DFT results

Formula; Symmetry; System; Functional; Result
Cu; Fm-3m; solute element Au at the (111)-oriented free surface, Au adsorbed at a terrace fcc site, one atom every 7.6 Å along the step direction, unreconstructed stepped (332) surface with 11.7 Å wide terraces separated by close-packed, {111}-microfaceted B steps; PBEsol; "height above the unrelaxed terrace 1.95 Å; shortest Au-Cu distance 2.49 Å"
Rh; Fm-3m; solute Ru on the (111) surface, unreconstructed, with the B step (close-packed, with a triangular microfacet), on the vicinal (332) surface with terraces 12.3 Å wide, one Ru per 8.0 Å of step, with Ru in place of a top-layer Rh atom in the terrace's middle; PBEsol; "height above the unrelaxed terrace -0.11 Å; shortest Ru-Rh distance 2.57 Å"